First-principles data

- alpha-Al2O3, Ga incorporated on the Al sublattice neighboring C incorporated on the Al sublattice, charge +1, C1 symmetry, local vibrational mode: the 2nd highest of 3: RPBE at r2SCAN's lattice (remark: its lab check passed, but had no case like this) vibrational frequency in the harmonic approximation 1368 cm⁻¹
- diamond-cubic Ge, O interstitial defect neighboring a H interstitial defect, at the measured lattice, charge +1, C2 symmetry, local vibrational mode: the 3rd highest of 5: r²SCAN vibrational frequency in the harmonic approximation 645 cm⁻¹, harmonic frequency calculated in the 64-atom host supercell with one k-point 642 cm⁻¹, harmonic LVM frequency ω after D-for-H substitution at the defect 616 cm⁻¹, harmonic frequency ω with the defect oxygen atom labeled as ¹⁸O instead of ¹⁶O 613 cm⁻¹